Calculations on the reaction F* + MoOCl4 → MoOFCl4* (bound by one of its O in the place of that F) on amorphous Al2O3 with 7.2 F per nm² (1.11 nm² cell, gas at 10 Pa) with transition-state theory on rev-vdW-DF2//r2SCAN+rVV10 (remark: this method missed its lab check on sticking probabilities; includes a rearrangement of the surface; one patch of a glass that a learned potential made; the product can fall back, so it assumes a further step that takes 1 s; the slab has a lower form; with estimated vibrations) yield a log10(net TOF / s⁻¹) at 150 °C, without competing reactions of -9.1, a log10(net TOF / s⁻¹) at 250 °C, without competing reactions of -10.1, a log10(net TOF / s⁻¹) at 350 °C, without competing reactions of -10.9 and a log10(net TOF / s⁻¹) at 450 °C, without competing reactions of -11.4.

With transition-state theory on r2SCAN+rVV10, we obtain for the reaction Ru(chd)(CO)3 → Ru(chd)(CO)2* + CO (Ru(chd)(CO)3 = tricarbonyl(1,3-cyclohexadiene)ruthenium) at a full inhibitor layer of acetic acid (bound by AcOH + OH* → C2H3O2* + H2O; 0.7 per nm²) on SiOCH model surface of methylated a-SiO$_2$ (2.8 Si-CH$_3$/nm², 1.4 OH/nm²) (cell footprint 1.45 nm², gas pressure set to 10 Pa) (remark: not checked against measurements; an unconfirmed saddle; one patch of a glass that a learned potential made; the slab may have a lower form; with estimated vibrations) a log10(net TOF / s⁻¹) at 150 °C, without competing reactions of -12.5, a log10(net TOF / s⁻¹) at 250 °C, without competing reactions of -10.2 and a log10(net TOF / s⁻¹) at 350 °C, without competing reactions of -8.6.

With transition-state theory on HSE06-D3(BJ)//r2SCAN+rVV10, we obtain for the reaction N-[C3H7Cl2Si]* + HfCp(NMe2)3 → N-Hf(C5H5)(NMe2)2* + [C3H7Cl2Si]NMe2 (HfCp(NMe2)3 = (cyclopentadienyl)tris(dimethylamido)hafnium) at a full inhibitor layer of trichloro(propyl)silane (bound by Si(nPr)Cl3 + H* → SiC3H7Cl2* + HCl; 2.6 per nm²) on a-Si$_3$N$_4$ with 4.3 NH$_2$/nm² and 4.3 NH/nm² (cell footprint 1.16 nm², gas pressure set to 10 Pa) (remark: not checked against measurements; from a constrained structure, not a true saddle; its edge-sharing tetrahedra may be unusually reactive; one patch of a glass that a learned potential made; the final products' energy is unknown; the slab has a lower form; with estimated vibrations) a log10(net TOF / s⁻¹) at 150 °C, without competing reactions of -82.6, a log10(net TOF / s⁻¹) at 250 °C, without competing reactions of -67.7 and a log10(net TOF / s⁻¹) at 350 °C, without competing reactions of -57.5.

Calculations on the reaction O-H* + HfCp2Cl2 → O-Hf(C5H5)Cl2* + CpH (HfCp2Cl2 = dichlorobis(cyclopentadienyl)hafnium) at a full inhibitor layer of acetylacetone (enol) (bound by Hacac + OH* → C5H7O2* + H2O; 3.3 per nm²), less one molecule per cell, on amorphous HfO2 with 6.7 OH per nm² (1.19 nm² cell, gas at 10 Pa) with transition-state theory on HSE06-D3(BJ)//r2SCAN+rVV10 (remark: not checked against measurements; from a constrained structure, not a true saddle; one patch of a glass that a learned potential made; with estimated vibrations) yield a log10(net TOF / s⁻¹) at 150 °C, without competing reactions of -25.4, a log10(net TOF / s⁻¹) at 250 °C, without competing reactions of -21.0 and a log10(net TOF / s⁻¹) at 350 °C, without competing reactions of -18.0.

With transition-state theory on rev-vdW-DF2//r2SCAN+rVV10, we obtain for the reaction HfCp(NMe2)3 → Hf(C5H5)(NMe2)2* + NMe2* (HfCp(NMe2)3 = (cyclopentadienyl)tris(dimethylamido)hafnium) at a full inhibitor layer of butylamine (bound by BuNH2 → C4H10N* + ½ H2; 6.1 per nm²), less one molecule per cell, on clean (110) facet of W (cell footprint 1.48 nm², gas pressure set to 10 Pa) (remark: not checked against measurements; from a constrained structure, not a true saddle; the final products' energy is unknown; with estimated vibrations) a log10(net TOF / s⁻¹) at 150 °C, without competing reactions of -91.8, a log10(net TOF / s⁻¹) at 250 °C, without competing reactions of -75.6 and a log10(net TOF / s⁻¹) at 350 °C, without competing reactions of -64.6.

With transition-state theory on optB88-vdW//r2SCAN+rVV10, we obtain for the reaction MoO2Br2 → MoOBr2* + O* on bare Ru(0001) (1.01 nm² cell, gas at 10 Pa) (remark: r2SCAN+rVV10 missed its lab check on sticking probabilities; a higher saddle may lie on the way; a lower path may exist; a structure isn't fully relaxed; other bonds change too; the adsorbed molecule has a nearly broken bond; the product can fall back, so it assumes a further step that takes 1 s; with estimated vibrations) a log10(net TOF / s⁻¹) at 150 °C, without competing reactions of -3.7, a log10(net TOF / s⁻¹) at 250 °C, without competing reactions of -2.4, a log10(net TOF / s⁻¹) at 350 °C, without competing reactions of -1.9 and a log10(net TOF / s⁻¹) at 450 °C, without competing reactions of -1.6.